Simulation summary

Q: What does PBEsol give for CsNa2RhCl6 in R-3 (at 2 GPa)?
A: The total (electronic + ionic) dielectric constant is 4.7.

Q: What does HISS give for PdAu3Zn4 in P4/mmm?
A: The calculated bandgap energy is 0.00 eV.

Task: estimate the LDA result for SnCu2Te3 in Imm2 ((010) plane strained biaxially by +2%).
Answer: average volume per atom 28.5 A^3/atom

Q: What does r²SCAN give for cobalt monosilicide in Pnma ((001) plane strained biaxially by -2.4%)?
A: The longest Co–neighbour distance in the first coordination sphere is 2.363 Å and the (001) out-of-plane strain is 2.040 %.

Task: estimate the r2SCAN+D3(BJ) result for HBiS2 in C2/m.
Answer: total (electronic + ionic) dielectric constant 63.2

Q: What does EAM (force field) give for MoW2Ta2 in I4mm?
A: The bulk modulus B0 is 244 GPa.

Q: What does r²SCAN give for YRbS2 in P63/mmc?
A: The total (electronic + ionic) dielectric constant is 10.8.

Task: estimate the rVV10 result for BiSAt in P21/m (uniaxially strained by +4.5% along [100]).
Answer: min. optical phonon freq. at Γ (imag. as negative) 34.83 cm^-1